First-principles data

Calculations on a peroxide defect (q = +2) formed by hole self-trapping in amorphous Ga-Zn oxide with Ga:Zn = 1:1 (in a few-Å radius around an O site at the VB edge, original nearest neighbors Zn 1.90 Å, Zn 1.91 Å, Zn 1.93 Å) with HSE06 (relaxed in HSE06) (remark: a learned potential made the glass; not checked against measurements, and a related check on crystals missed; one site in one model) yield an effective U parameter (correlation energy) of -0.44 eV.

Calculations on the gas-phase dissociation GaEt2Cl⁻ → GaEtCl⁻ + C2H5 with ωB97M-V//ωB97X-D3(BJ) (remark: not checked against measurements) yield a dissociation energy at 0 K of 1.52 eV.

With PW6B95-D3(BJ)//ωB97X-D3(BJ), we obtain for the gas-phase reaction Mo(cyclo[CH2CHCHCHCHCHCH])(CO)2 + Si(OH)(NH2)3 → MoH(cyclo[CH2CHCHCHCHCHCH])(OSi(NH2)3)(CO)2 (second reactant: a molecular model of a silanol on nitride; surface modeled: silicon nitride) (remark: not checked against measurements) an enthalpy change of the reaction at 298 K of -52.4 kJ mol⁻¹.

Calculations on a ligand-transfer intermediate in the gas-phase reaction Ti(CH₃)Cl₃ + BH₃ → TiH(CH₃)Cl₂ + BH₂Cl (on the singlet surface, new bonds made with the old ones still present) with ωB97M-V//ωB97X-D3(BJ) (remark: not checked against measurements) yield a 298 K enthalpy referenced to the isolated reactants of -60.1 kJ mol⁻¹.

With DFT-PBEsol, we obtain for Ag diffusion along the Σ5 (310)[001] symmetric tilt grain boundary in fcc Au (remark: the same calculation in r2SCAN missed its lab check) an activation energy for diffusion along [001] (including any defect formation energy) of 0.82 eV.

With PBE0-D3(BJ)//ωB97X-D3(BJ), we obtain for the gas-phase ion-pair formation e⁻ + SiHMe(OEt)2 → SiMe(OEt)2⁺ + H⁻ + e⁻ (remark: not checked against measurements) a thermodynamic threshold (T = 0 K) of 9.07 eV.

With PBEsol ΔSCF on r²SCAN+rVV10 geometries, we obtain for an F atom (bonded to Ta; F-Ta 1.87 Å; one of 4 alike) of intact adsorbed TaF5 on α-cristobalite SiO2(101) with 4.9 single silanols per nm² (coverage 0.61 per nm²) (remark: not checked against measurements) a ΔEb(F 1s) relative to the Ta-bound F site in an isolated TaF₅ molecule (1.88 Å from its non-H neighbor) of -1.01 eV.

Calculations on W adatom on a free-standing 1H-MoS₂ monolayer with a nearest-neighbour S divacancy in the top layer with r²SCAN+rVV10 (remark: this method missed its lab check; a lower state that displaces an atom of the sheet isn't counted) yield an E_bind at the most favourable binding site, free-atom reference, positive when bound of 5.67 eV, a most favorable site energy measured from bulk tungsten of 2.69 eV and an energy change from an adatom on the pristine sheet to the most stable site of -3.74 eV.

Calculations on *AlH₂ + *NiCl₂ → *AlH₂Cl + *NiCl on the mixed Al/Ni-terminated NiAl(110) surface with RPBE//rev-vdW-DF2 (remark: the saddle is only one stage's, and another may be higher; DFT didn't follow the whole path) yield an activation energy relative to the separately adsorbed reactants of 0.21 eV.

Calculations on an O atom (bonded to 2 In and 2 Ga; to 1 In and 2 Ga without the defect; 3.28 Å from the defect) at interstitial H (charge +1; as a hydroxyl; nearest metals In at 2.6 Å, In at 2.7 Å, Ga at 3.0 Å, Ga at 3.0 Å and Zn at 3.4 Å) in InGaZnO₄ with an amorphous structure with LAK on r²SCAN geometries (remark: such values missed their lab check; a learned potential made the glass) yield an oxygen-17 quadrupolar coupling C_Q of -2.85 MHz.

Calculations on the gas-phase dissociation SiH2(NiPr2) → SiH(NiPr2) + H with ωB97M-V//ωB97X-D3(BJ) (remark: not checked against measurements) yield a D_0 of 2.03 eV.

With RPBE ΔSCF on r²SCAN+rVV10 geometries, we obtain for an F atom (bonded to Mo, and to Si of the surface) of intact adsorbed MoF6 on bare C54-TiSi2(001) (coverage 0.64 per nm²) (remark: its lab check passed, but had no case like this; the thin slab distorts; the surface is metastable, as it has a lower form; partly dissociated, with a bond stretched by over 18%; at best metastable, as a reacted form is lower; a bond of the surface opens) a BE(F 1s) relative to the Fermi edge with single-line experimental calibration of 685.04 eV.

Calculations on the aqueous cleavage of the Si-O bond of Si(OSiH3)3-OH (a cluster model of SiO2) by NH2OH (by its O) (3 further explicit waters, etchant at 1 mol/L, associative path) with ωB97M-V/SMD//B3LYP-D4 (remark: this method missed its lab check; the change with temperature is unreliable) yield an activation free energy at 80 °C (largest rise from the reactants or any earlier minimum) of 88.5 kJ mol⁻¹ and a decadic logarithm of the Eyring–Polanyi rate per bond in s⁻¹ at 80 °C with etchant at 1 mol dm⁻³ of -0.2.

Calculations on the isolated neutral Ti–Au diatomic system (putative electronic ground state) with scalar-relativistic r²SCAN yield a HOMO eigenvalue at an interatomic distance of 0.3 Å of -5.37 eV, a HOMO eigenvalue at an interatomic distance of 0.35 Å of -4.21 eV, a HOMO eigenvalue at an interatomic distance of 0.4 Å of -2.91 eV, a HOMO eigenvalue at an interatomic distance of 0.45 Å of -2.85 eV, a HOMO eigenvalue at an interatomic distance of 0.5 Å of -3.25 eV and a HOMO eigenvalue at an interatomic distance of 0.6 Å of -3.95 eV.

With DFT-PBEsol, we obtain for Sc3Cu4Ge4 in Immm (r2SCAN structure, axes a < b < c) a ballistic-limit conductance per cross-sectional area, current crossing the (001) plane of 0.185 ×10¹⁵ S/m², a ballistic-limit conductance per cross-sectional area, current crossing the (100) plane of 0.297 ×10¹⁵ S/m², a ballistic-limit conductance per cross-sectional area, current crossing the (010) plane of 0.258 ×10¹⁵ S/m², a ballistic-limit conductance per cross-sectional area, current crossing the (110) plane of 0.303 ×10¹⁵ S/m², a ballistic-limit conductance per cross-sectional area, current crossing the (101) plane of 0.290 ×10¹⁵ S/m² and a ballistic-limit conductance per cross-sectional area, current crossing the (011) plane of 0.257 ×10¹⁵ S/m².

Calculations on aqueous Si-Si bond oxidation by H₂O₂ with added HCl in the Si(SiH₃)F₂-SiH₃ cluster used to model silicon (3 additional explicit water molecules, 1 M preassociated etchant, stepwise oxidation) with B3LYP-D4/C-PCM (remark: this method missed its lab check) yield a Gibbs free energy rise ΔG (25 °C, between the two barrier-defining points of ωB97M-V) of 63.6 kJ mol⁻¹.